DFT results

* Zr4NiSn (I422): r2SCAN+rVV10 E_f -0.34 eV/atom
* NbMoTe₄ (P-6m2): PET-MAD-S 1.6 (machine-learned potential) (remark: doubtful: it includes the strain energy of another functional's geometry) E_f -0.42 eV/atom